1. W3SnS7Se in P3m1, neutral S vacancy (site 3 of 7), 36-atom cell: GFN1-xTB (tight binding) (remark: doubtful: it relaxed to a cell whose proportions differ from the given one's by over 8%) mean density of states in a window of roughly ±0.4 eV centred on E$_{F}$ 0.030 states/eV per atom
2. MnAgIn$_{2}$Se$_{4}$ in I$\bar{4}$2m: MS-PBEl mean density of states in a window of roughly ±0.4 eV centred on E$_{F}$ 0.310 states/eV per atom, spin polarization ratio near the Fermi energy -27.98 %, largest single-site spin moment (m$_{max}$) 4.319 μ_B
3. La$_{2}$Pt$_{4}$AlGe$_{3}$ in P$\bar{4}$m2: DFT (PBEsol) mean density of states in a window of roughly ±0.4 eV centred on E$_{F}$ 0.570 states/eV per atom
4. ScHfPt6 in P4/mmm: MS0 mean density of states in a window of roughly ±0.4 eV centred on E$_{F}$ 0.433 states/eV per atom
5. Zr$_{2}$VCo$_{3}$ in R$\bar{3}$m, neutral vanadium vacancy defect (Va$_{V}$), 24 atoms per supercell: DFT-LDA mean density of states in a window of roughly ±0.4 eV centred on E$_{F}$ 1.024 states/eV per atom
6. NbTe$_{3}$ in P2$_{1}$/m: r2SCAN+D3(BJ) mean density of states in a window of roughly ±0.4 eV centred on E$_{F}$ 0.449 states/eV per atom
7. dicalcium cuprate in Immm: MS-B86bl mean density of states in a window of roughly ±0.4 eV centred on E$_{F}$ 0.126 states/eV per atom
8. WTi$_{5}$C$_{4}$Si$_{2}$ in P3m1, neutral Ti vacancy defect (VTi) (site 3 of 5), 48 atoms per supercell: DFT (r2SCAN) mean density of states in a window of roughly ±0.4 eV centred on E$_{F}$ 0.278 states/eV per atom
9. Ag$_{15}$InSn$_{4}$ in P4/mmm, neutral O in an interstitial position (O$_{i}$), 40 atoms per supercell: BEEF-vdW mean density of states in a window of roughly ±0.4 eV centred on E$_{F}$ 0.319 states/eV per atom
10. PdNi$_{4}$Cu$_{3}$ in P2/c, Au-on-Cu substitution (AuCu) (site 1 of 2), 1 of 12 replaced: DFT (r2SCAN) mean density of states in a window of roughly ±0.4 eV centred on E$_{F}$ 0.849 states/eV per atom, spin polarization ratio near the Fermi energy -62.24 %, total spin magnetic moment of the cell 11.35 μ_B, largest single-site spin moment (m$_{max}$) 0.771 μ_B
11. Hf$_{3}$Co$_{2}$Cu in P4/mmm, Fe-on-Cu substitution (FeCu), 1 of 4 replaced: DFT (PBEsol) mean density of states in a window of roughly ±0.4 eV centred on E$_{F}$ 0.878 states/eV per atom, spin polarization ratio near the Fermi energy -0.46 %, total spin magnetic moment of the cell 3.457 μ_B, largest single-site spin moment (m$_{max}$) 0.714 μ_B
12. Li$_{2}$PtAl in F$\bar{4}$3m, neutral Li antisite on the Pt site (LiPt), 64 atoms per supercell: r2SCAN+SOC mean density of states in a window of roughly ±0.4 eV centred on E$_{F}$ 0.323 states/eV per atom
13. Hf$_{2}$FePdCu$_{2}$Al$_{2}$ in Pmm2, Ni-on-Pd substitution (NiPd), 1 of 4 replaced: DFT (PBEsol) mean density of states in a window of roughly ±0.4 eV centred on E$_{F}$ 0.549 states/eV per atom, total spin magnetic moment of the cell 0.000 μ_B, largest single-site spin moment (m$_{max}$) 1.317 μ_B
14. BaAu4In6 in P-6m2, neutral H interstitial, 33-atom cell: optB88-vdW mean density of states in a window of roughly ±0.4 eV centred on E$_{F}$ 0.360 states/eV per atom
15. Ca$_{2}$Pd$_{6}$As$_{3}$ in P31m, Cd-on-Ca substitution (CdCa), 1 of 6 replaced: DFT-LDA mean density of states in a window of roughly ±0.4 eV centred on E$_{F}$ 0.376 states/eV per atom
16. ScTi$_{2}$Ga$_{4}$ in I4/mmm, neutral Ga antisite on the Sc site (GaSc), 28 atoms per supercell: DFT (r2SCAN) mean density of states in a window of roughly ±0.4 eV centred on E$_{F}$ 0.682 states/eV per atom